With ωB97M-V/SMD//B3LYP-D4, we obtain for the third transition state in the aqueous cleavage of the Si-As bond of SiF3-AsH2 (a cluster model of arsenic-doped silicon) by OH⁻ (3 further explicit waters, etchant at 1 mol/L, associative path; at this point: H transfer) an intrinsic atomic orbital charge on the central Si of 2.10 e and an intrinsic atomic orbital charge on the leaving As of -0.71 e.
With ωB97M-V/SMD//B3LYP-D4, we obtain for the second intermediate in the aqueous cleavage of the Si-Si bond of Si(OH)<sub>3</sub>-Si(SiH<sub>3</sub>)<sub>3</sub> (a cluster model of silicon) by F⁻ (3 further explicit waters, etchant at 1 mol/L, associative path; at this point: with the bond broken and a new group on the center) an intrinsic atomic orbital charge on the central Si of 1.98 e, an intrinsic atomic orbital charge on the leaving Si of -0.51 e and a Si-F Wiberg bond order (new bond) of 0.62.